First-principles data

| Formula | Symmetry | System | Functional | Remark | Result |
|---|---|---|---|---|---|
| UMoC2 | Pnma | (100) surface, 11.2 Å film | r2SCAN | - | density of states within about 0.2 eV of the Fermi energy 1.113 states/eV per atom |
| PtCuAl4 (100) | C2/m | film thickness 13.4 Å | r2SCAN | - | density of states within about 0.2 eV of the Fermi energy 0.373 states/eV per atom |
| Sr3Cu4Al2 (110) | C2/m | film thickness 16.0 Å | r2SCAN | - | density of states within about 0.2 eV of the Fermi energy 0.602 states/eV per atom |
| YTi2Al4 (100) | I4/mmm | film thickness 3.4 Å | rMS-RPBEl | - | density of states within about 0.2 eV of the Fermi energy 1.290 states/eV per atom |
| CaIrB | C2/m | (110) surface, 10.9 Å film | r2SCAN+SOC | - | density of states within about 0.2 eV of the Fermi energy 0.326 states/eV per atom |
| NiSiP2 | P3m1 | (11-20) surface, 6.9 Å film | LDA | - | density of states within about 0.2 eV of the Fermi energy 0.564 states/eV per atom |
| RuZn3 (100) | I4/mmm | film thickness 7.4 Å | PBEsol | - | density of states within about 0.2 eV of the Fermi energy 0.629 states/eV per atom |
| Ta5VMo4 (110) | P4/mmm | film thickness 6.8 Å | HSE06 | - | density of states within about 0.2 eV of the Fermi energy 0.843 states/eV per atom |
| HfZrTaSe6 | R3 | nanosheet, layer number N = 1 | r2SCAN+D3(BJ) | - | density of states within about 0.2 eV of the Fermi energy 0.423 states/eV per atom |
| Sc3PdGe3 | C2/m | (001) surface, 12.3 Å film | PBEsol | - | density of states within about 0.2 eV of the Fermi energy 0.856 states/eV per atom |
| PdNi3GeSi | P3m1 | - | AM05 | - | density of states within about 0.2 eV of the Fermi energy 0.569 states/eV per atom |
| ZrPtGe (11-20) | P63mc | film thickness 8.6 Å | LDA | - | density of states within about 0.2 eV of the Fermi energy 0.539 states/eV per atom |
| TiW (110) | Cmme | film thickness 3.9 Å | BEEF-vdW | - | density of states within about 0.2 eV of the Fermi energy 1.829 states/eV per atom |
| BiSb3Te6 (100) | Imm2 | film thickness 6.5 Å | PBEsol | doubtful | density of states within about 0.2 eV of the Fermi energy 0.392 states/eV per atom |
| Ti6Ga2C | Fm-3m | - | AM05 | - | density of states within about 0.2 eV of the Fermi energy 1.321 states/eV per atom; spin polarisation near the Fermi level -16.54 %; maximum atom-resolved spin moment 0.247 μB |
| FePd2Cu | I4/mmm | - | HISS | doubtful: the cells may be in different spin or electronic states, so their differences needn't come from the stated change | density of states within about 0.2 eV of the Fermi energy 0.263 states/eV per atom; spin polarisation near the Fermi level -38.33 %; maximum atom-resolved spin moment 3.786 μB |